amorphous In-Ga-Zn oxide (In:Ga:Zn = 4:1:1), In atom (bonded to 5 O; 3.39 Å from the defect) at interstitial H (charge +1; as a hydroxyl; nearest metals Zn at 2.3 Å, Ga at 2.5 Å, In at 2.6 Å, In at 3.4 Å and In at 3.4 Å)
functional: DFT-r2SCAN
remark: such values missed their lab check, which had only other elements; a learned potential made the glass; includes a lasting rearrangement of the glass
C_Q (e²qQ/h) of ¹¹⁵In: 166 MHz
electric field gradient asymmetry parameter: 0.88

gaseous Os(C5H4Br)(C5H5) (C5H4Br has SMILES Brc1ccc[cH-]1), from the crystal with space group P21/m, Z = 2 per primitive cell, hypothetical packing taken from the Ru analogue
functional: rev-vdW-DF2
net dipole moment: 1.97 D
harmonic wavenumber of the lowest-frequency vibrational mode: 29 1/cm
average Os–C bond length: 2.193 Å

intermetallic Al3Sc (space group Pm-3m), point defect Ca_Sc
functional: RPBE on r²SCAN geometries
remark: not checked against measurements
Ca impurity formation energy, referenced to bulk Ca and bulk Sc: 1.36 eV

H-covered AlN(0001) surface, reaction InCH3(g) → InCH3* (adsorption of a growth species), 75% H coverage of the top-layer atoms, lateral cell area 1.00 nm²
functional: RPBE//r²SCAN+rVV10
remark: not checked against measurements
adsorbate binding energy Eb (negative if bound): -1.86 eV

polar Pca2₁ ZrO2 containing Ca on 6.25% of cation sites together with compensating O-site vacancies on 3.12% of O sites, (001) growth plane, 0% biaxial strain, disorder represented by a single quasi-random Zr30Ca2O62 supercell
functional: DFT-PBEsol
remark: not checked against measurements; the polar phase is strongly distorted
tr(ε^S)/3 (static, relative): 31.4
εzz^S (static, z along the film normal): 38.7
⟨ε∞⟩: 5.37
static dielectric constant for E ∥ a (long axis), clamped cell: 24.5
static dielectric constant along b at fixed strain: 31.0
polar-axis (c) static dielectric constant, strain-clamped: 38.7

non-crystalline As2Se3, reaction As-Se + NH3 → As-NH2 + H-Se of one molecule with one As-Se bond, representative scissile bond of 2.5 Å, attacked As center 3-fold coordinated by Se, departing Se 2-fold by As with a bond angle of 88°
functional: r²SCAN+rVV10
remark: this method missed its lab check on reaction energies; a learned potential made the glass; the attacked bond doesn't fully break
reaction free energy ΔG (T = 25 °C, p = 1 bar for each gas): 1.42 eV
reaction free energy ΔG (T = 400 °C, p = 1 bar for each gas): 1.99 eV
reaction free energy ΔG (T = 900 °C, p = 1 bar for each gas): 2.68 eV

tantalum arsenide (TaAs) (space group I4_1md), freestanding 1.17-nm-thick (001)-oriented thin film, asymmetric slab of 8 atomic layers, ordered O adlayer (8.4 atoms/nm²) on the Ta-terminated top surface, 300 K, transport along the higher-conductivity in-plane <100> direction
functional: RPBE on rescaled r²SCAN geometries
remark: not checked against measurements
ballistic electrical conductance per unit transverse length: 4.61 G₀/nm
area-normalized ballistic conductance: 0.302 ×10¹⁵ S/m²
ballistic G/A as a fraction of the bulk value: 7.46
conductivity relative to bulk at the same constant relaxation time: 7.30

amorphous Ta2O5 with 4.7 OH per nm², surface O atom (bonded to 2 Ta; 1.9 Å below the adsorbate-free surface's top heavy atom) beside the adsorbed product of the step O-H* + O-Ti(NMe2)3* → (O)2Ti(NMe2)2* + HNMe2 (earlier: Ti(NMe2)4 binds at O-H and loses NMe2 as HNMe2), coverage 0.79 per nm²
functional: HSE06 ΔSCF on r²SCAN+rVV10 geometries
remark: its lab check passed, but had no case like this; one small patch, and a learned potential made the glass; the surface is metastable, as it has a lower form; the product may have lower forms
O 1s core-level binding energy (CLBE, from the surface's pre-adsorption vacuum level, aligned to one measured peak): 534.95 eV
O 1s core-level shift with respect to the substrate line: -0.36 eV

individual tantalum atom adsorbed on the (111) surface of gold under an equibiaxial compressive strain of 3%
functional: transition-state theory on RPBE
remark: not checked against measurements; a lower route may have been missed; a lower site may have been missed; the adatom is metastable, as it's lower once it enters or rearranges the surface; functionals disagree on its spin; the prefactor is assumed, and may be tenfold off
hopping rate per path in the easiest direction at 25 °C: 2.1 s⁻¹
hopping rate per path in the easiest direction at 100 °C: 840 s⁻¹
hopping rate per path in the easiest direction at 250 °C: 850000 s⁻¹
hopping rate per path in the easiest direction at 400 °C: 4.2e+07 s⁻¹

supported Zn_6 cluster on Mo(110) with a half-monolayer (2×1) adlayer of O in 3-fold hollows, best structure from the search, no reaction with the substrate
functional: RPBE
remark: the same calculation in r2SCAN+rVV10 missed its lab check; a larger cell may hold a lower, longer shape; rests on an intact structure that is metastable against reacting with the surface; the flat form isn't level
fragmentation energy into adsorbed clusters of 4 and 2 atoms: 0.23 eV

β-ZrF4(100) carrying one extra ZrF4 formula unit, ligand transfer F* + SiCl3(CH3) → Cl* + SiFCl2(CH3), which hands Cl to the added Zr atom (originally bonded to 6 F), periodic surface cell, 1.54 nm² in area
functional: transition-state theory on r²SCAN+rVV10
remark: this method missed its lab check on barriers
base-10 logarithm of the forward rate per unoccupied site in s⁻¹, from the gas at 1 Torr, 150 °C: -1.9
base-10 logarithm of the forward rate per unoccupied site in s⁻¹, from the gas at 1 Torr, 250 °C: -1.5
base-10 logarithm of the forward rate per unoccupied site in s⁻¹, from the gas at 1 Torr, 350 °C: -1.3
log10 of the surface reaction rate constant in s⁻¹ at 150 °C, from the adsorbed state: 4.6
log10 of the surface reaction rate constant in s⁻¹ at 250 °C, from the adsorbed state: 6.0
log10 of the surface reaction rate constant in s⁻¹ at 350 °C, from the adsorbed state: 6.9

indium gallium zinc oxide (InGaZnO4) (space group P2/m), F_i–Li_Zn pair, cation-ordered structure, total magnetic moment 3 μB for q = +1 and 2 μB for q = 0, metastable configuration at q = 0
functional: DFT-HSE06
remark: the same atoms are lower as another defect; such values missed their lab check
effective phonon energy at charge +1, +1/0 configuration coordinate: 24 meV
Franck–Condon shift dFC in charge state 0, from the geometry of charge state +1: 1.31 eV
electron–phonon coupling strength (Huang–Rhys factor) in charge state 0, from the geometry of charge state +1: 37
effective phonon energy at charge 0, +1/0 configuration coordinate: 32 meV
0 K emission peak width (FWHM) for capture of a CBM electron by the +1 charge state: 0.53 eV

gaseous MoF4(NH2), name: amidotetrafluoromolybdenum
functional: binary-encounter-Bethe (BEB) theory on G0W0 levels//ωB97X-D3(BJ)
remark: not checked against measurements
total electron-impact ionization cross section Q_ion(10 eV): 0.00355 Å²
total electron-impact ionization cross section Q_ion(12 eV): 0.0787 Å²
total electron-impact ionization cross section Q_ion(15 eV): 0.440 Å²
total electron-impact ionization cross section Q_ion(20 eV): 2.34 Å²
total electron-impact ionization cross section Q_ion(30 eV): 5.89 Å²
total electron-impact ionization cross section Q_ion(50 eV): 9.53 Å²

reactant complex of the gas-phase abstraction WH2Cp2 + CF3 → WHCp2 + CHF3, spin-1/2 state
functional: ωB97X-D3(BJ)
S − S(separated reactants) at 298 K and 1 bar: -160.3 J/(mol K)
d(W–C) of the additional bond between the reactants: 2.53 Å
Mayer bond order of the additional W–C bond between the two reactants: 0.58
Hirshfeld fragment charge (first reactant): 0.33 e
spin density summed over the first reactant's atoms: 0.76

hydroxylated β-Ga2O3(010), with 5.8 terminal OH and 5.8 bridging OH per nm², O atom (bonded to H and C; donating an H bond to O) of intact adsorbed HCOOH, coverage 0.73 per nm²
functional: r²SCAN+rVV10
remark: partly dissociated, with a bond stretched by over 18%; at best metastable, as a reacted form is lower
O–H bond length: 1.15 Å
O–C bond length: 1.26 Å
H···O hydrogen-bond length (as donor): 1.28 Å
height above the topmost non-hydrogen atom of the adsorbate-free surface: 1.1 Å

reactant complex (RC) of the protolysis ScBr3(g) + CH3SH(g) → Sc(CH3S)Br2(g) + HBr(g), multiplicity: singlet
functional: ωB97X-D3(BJ)
Sc-Br bond length (bond that breaks during the reaction): 2.44 Å
Sc-Br MBO (bond broken on reaction): 1.02
H-S bond length (bond that breaks during the reaction): 1.35 Å
H-S MBO (bond broken on reaction): 0.94
Sc-S bond distance (bond that forms during the reaction): 2.60 Å
MBO of the Sc–S bond that forms in the reaction: 0.53

polar orthorhombic HfO2 (space group Pca2_1), Mg_Hf–C_O pair, charge +2, at a 3-fold site of O, C1 symmetry, local vibrational mode: the highest of 3, mainly a stretch of O-C
functional: DFT-r2SCAN
remark: its lab check passed, but had no case like this
¹²C→¹³C isotope shift of the harmonic frequency for the defect's C atom: -31.3 1/cm
¹⁶O → ¹⁸O isotope shift of the harmonic frequency for an O atom 1.30 Å from the defect C atom: -23.5 1/cm

nickel silicide (Ni3Si) (space group Pm-3m), vacancy-mediated Al diffusion, on the Ni sublattice, in a pair with one Ni vacancy
functional: optB86b-vdW on r²SCAN geometries
remark: not checked against measurements
Eb(solute–vacancy), with Eb > 0 for attraction: 0.10 eV

ruthenium silicide (RuSi) (space group Pm-3m), biaxial tension, εxx = εyy, σzz = 0, z ⊥ (110)
functional: DFT-r2SCAN
remark: run without spin, though a magnetic state lies lower at the highest stress
elastic strain energy per atom under a biaxial strain of 0.8%: 2.0 meV atom⁻¹
elastic strain energy per atom under a biaxial strain of 2%: 12.1 meV atom⁻¹
elastic strain energy per atom under a biaxial strain of 4%: 46.7 meV atom⁻¹

hydrogen-terminated Si(111) surface, reaction Si(SiH3)4(g) + H* → Si(SiH3)3* + SiH4(g) (exchange with a surface group; the two bonds swap partners) at a surface Si atom, slab model with a 1.15 nm² lateral cell
functional: r²SCAN+rVV10
zero-point correction to Ea from the adsorbed state: -0.03 eV
ZPE correction to the apparent activation barrier, measured from the separated reactants: -0.02 eV
change in the pre-reaction adsorption energy on including ZPE: 0.01 eV
zero-point energy correction to the reaction energy from the separated reactants to the separated products: -0.04 eV

pre-reactive complex for gas-phase ligand exchange between ScHBr2 and BH3 to form ScH2Br and BH2Br, multiplicity: singlet
functional: ωB97X-D3(BJ)
B-Br bond distance (bond that forms during the reaction): 4.04 Å
MBO of the B–Br bond that forms in the reaction: 0.00

sapphire (Al2O3), O_i–Hf_Al pair, charge +2, spin 1/2, about C1 symmetry, nucleus: O with 1 O at 1.35 Å, 1 Al at 1.78 Å and 1 Hf at 2.45 Å, part of the defect and with the most spin
functional: r²SCAN on HSE06 geometries
remark: the sign means little, as η is near 1
oxygen-17 quadrupole coupling constant (QCC): -14.7 MHz

V_Si near the interface of HfO2/SiO2 on Si(001), 3.0 Å into the Si from interface 1 (upper Si(001) face against SiO2), 4 Si-bonded site, EF at VBM(Si), Si reservoir
functional: DFT-r2SCAN
remark: one site in one model; a nearby site is lower; a lower state of another sort isn't counted; not checked against measurements
ΔHf (q = 0): 4.09 eV
ΔHf (q = -1): 4.44 eV

bixbyite Y2O3, point defect Si_Y, charge +2, C1 but nearly C2 symmetry, local vibrational mode: the 3rd highest of 4
functional: PBEsol at r²SCAN's lattice
remark: its lab check passed, but had no case like this
mode frequency (harmonic): 729 1/cm